First-principles data

AM05 gives Ga₄ScAlN₆ (space group Cm) (remark: doubtful: it includes the strain energy of another functional's geometry) an alloy formation enthalpy from the Cm parent compounds Ga₂AlN₃ and Ga₂ScN₃ of 8.092 meV atom⁻¹.